Simulation summary

HfMoZn4 (space group F-43m, No. 216), (100) face; DFT (r2SCAN); surface formation energy 2.02 J/m^2
CuHg2BSe4 (space group I-42m, No. 121), (101) face; DFT (r2SCAN); surface formation energy 0.25 J/m^2